Calculated properties

compound & space group & method & result \\
\hline
tetragonal SrScAu₂ & P4/mmm & r2SCAN meta-GGA & Au-site Vzz -7.70 ×10²¹ V/m²; gold electric field gradient (EFG) asymmetry parameter 0.00; Au quadrupolar coupling constant CQ (absolute value) 102 MHz; highest-frequency Au NQR line 50.9 MHz \\
orthorhombic Sr₂Pd₃Au₄ & Fmmm & r2SCAN meta-GGA & Au-site Vzz -19.9 ×10²¹ V/m²; gold electric field gradient (EFG) asymmetry parameter 0.03 \\
HfPdPt & P-3m1 & r2SCAN meta-GGA & Pt-site Vzz 23.7 ×10²¹ V/m²; platinum electric field gradient (EFG) asymmetry parameter 0.00 \\
tetragonal CuAu₄Zn₃ & I4/mmm & r2SCAN meta-GGA & Au-site Vzz 5.16 ×10²¹ V/m²; gold electric field gradient (EFG) asymmetry parameter 0.50 \\
trigonal SrInIrO₆ & P-31c & r2SCAN meta-GGA & Ir-site Vzz 5.44 ×10²¹ V/m²; iridium electric field gradient (EFG) asymmetry parameter 0.00; Ir quadrupolar coupling constant CQ (absolute value) 107 MHz; highest-frequency Ir NQR line 53.6 MHz \\
tetragonal Mn₂IrGe & P4/mmm & r2SCAN meta-GGA & Ir-site Vzz -26.9 ×10²¹ V/m²; iridium electric field gradient (EFG) asymmetry parameter 0.34 \\
orthorhombic Zr₂AuGa₃ & Fmmm & r2SCAN meta-GGA & Au-site Vzz 8.33 ×10²¹ V/m²; gold electric field gradient (EFG) asymmetry parameter 0.00; Au quadrupolar coupling constant CQ (absolute value) 110 MHz; highest-frequency Au NQR line 55.1 MHz \\
tetragonal MoIr₂Zn & P4/mmm & r2SCAN meta-GGA & Mo-site Vzz 0.74 ×10²¹ V/m²; Mo quadrupolar coupling constant CQ (absolute value) 0.396 MHz; highest-frequency Mo NQR line 0.119 MHz; Ir-site Vzz 15.6 ×10²¹ V/m²; iridium electric field gradient (EFG) asymmetry parameter 0.00 \\